Ta₃V₃Pt₂ [No. 155] by r2SCAN => net magnetic moment μ 0.09 μ_B/atom
NaRa4CuO4(CO3)2 [I-42m] by r2SCAN => net magnetic moment μ 0.00 μ_B/atom
Zr5Pd3 [Pmmm] by r2SCAN => net magnetic moment μ 0.00 μ_B/atom
V₂Pd₈Pt [No. 12] by r2SCAN => net magnetic moment μ 0.29 μ_B/atom
CaMnFeAs₂ [No. 119] by r2SCAN => net magnetic moment μ 0.00 μ_B/atom
La₂Ir₄SnSb₃ [No. 115] by r2SCAN => net magnetic moment μ 0.00 μ_B/atom
Ba₆Sr₂₃ [No. 225] by r2SCAN => net magnetic moment μ 0.07 μ_B/atom
Zr₅CoRu₄ [No. 123] by r2SCAN => net magnetic moment μ 0.13 μ_B/atom
Sr₃P [No. 62] by r2SCAN+rVV10 => net magnetic moment μ 0.25 μ_B/atom
CsGd₂Ag₃Se₅ [No. 63] by r2SCAN+rVV10 => net magnetic moment μ 0.00 μ_B/atom
Rb₂AgCu₂Cl₆ [No. 12] by r2SCAN+rVV10 => net magnetic moment μ 0.00 μ_B/atom
CaCo₂GeN [No. 63] by r2SCAN => net magnetic moment μ 0.00 μ_B/atom
CsCrOsO₆ [No. 149] by r2SCAN => net magnetic moment μ 0.00 μ_B/atom
Sc₃CoRu₂Sn₃ [No. 189] by r2SCAN => net magnetic moment μ 0.11 μ_B/atom
BaCa₂Ga₂ [No. 12] by r2SCAN => net magnetic moment μ 0.10 μ_B/atom
FeZn₃ [No. 221] by r2SCAN => net magnetic moment μ 0.56 μ_B/atom